* Sr<sub>2</sub>PdO<sub>3</sub>(001) (Immm)/InP(110) (F-43m) junction: r2SCAN+rVV10 with HSE06 band edges valence band discontinuity ΔE<sub>v</sub> (positive if higher in Sr<sub>2</sub>PdO<sub>3</sub>) -0.786 eV, conduction band discontinuity ΔE<sub>c</sub> (positive if higher in Sr<sub>2</sub>PdO<sub>3</sub>) -0.138 eV
* CoAl(110) (Pm-3m) on top of TaN(100) (Fm-3m), coincidence cell 2: r2SCAN+rVV10 work of separation per unit area 2.84 J/m^2, shortest film–substrate distance 1.93 angstrom, ΔΦ (CoAl relative to TaN) 1.85 eV
* CrAu4 in I4/m: r2SCAN magnetic moment per atom 0.0 μB/atom
* Fm-3m Al(111) on P-3m1 Co2AlSi2(0001): r2SCAN+rVV10 work of separation per unit area 2.15 J/m^2, shortest film–substrate distance 2.40 angstrom, ΔΦ (Al relative to Co<sub>2</sub>AlSi<sub>2</sub>) -0.946 eV
* CaMgC<sub>2</sub>O<sub>6</sub>(10-11) (R-3) on top of CuAlO<sub>2</sub>(11-20) (P6<sub>3</sub>/mmc): r2SCAN+rVV10 work of separation per unit area 0.859 J/m^2, shortest film–substrate distance 1.92 angstrom, interfacial dipole -0.780 eV
* Zr5CuBi3 in P63/mcm, (11-20) surface: r2SCAN+rVV10 work function 4.0 eV
* Mo3La on amorphous SiO2: r2SCAN with HSE06 band edges (remark: a learned potential made the glass; doubtful) barrier height Φ<sub>Bp</sub> 5.97 eV
* Zn<sub>2</sub>SnO<sub>4</sub>(001) (Imma) [spinel (100)]/AgCl(100) (Fm-3m) junction: r2SCAN+rVV10 with HSE06 band edges valence band discontinuity ΔE<sub>v</sub> (positive if higher in Zn<sub>2</sub>SnO<sub>4</sub>) -1.05 eV, conduction band discontinuity ΔE<sub>c</sub> (positive if higher in Zn<sub>2</sub>SnO<sub>4</sub>) -0.589 eV
* P-3m1 Sb2Te(0001) on Cmcm Ca3VN3(001): r2SCAN+rVV10 shortest film–substrate distance 2.77 angstrom, interfacial dipole 1.94 eV
* AuSn(10-10) (P6<sub>3</sub>/mmc) on top of SrAl<sub>4</sub>O<sub>7</sub>(100) (C2/c): r2SCAN+rVV10 (remark: this method failed a lab check: work of separation) work of separation per unit area 0.629 J/m^2
* TiN(100) (Fm-3m) on top of BaAg<sub>2</sub>(011) (Imma): r2SCAN+rVV10 work of separation per unit area 0.899 J/m^2, shortest film–substrate distance 2.31 angstrom, ΔΦ (TiN relative to BaAg<sub>2</sub>) 0.599 eV
* LiOH(001) (P4/nmm)/SnO(001) (P4/nmm) junction: r2SCAN+rVV10 with HSE06 band edges valence band discontinuity ΔE<sub>v</sub> (positive if higher in LiOH) -1.83 eV, conduction band discontinuity ΔE<sub>c</sub> (positive if higher in LiOH) 4.11 eV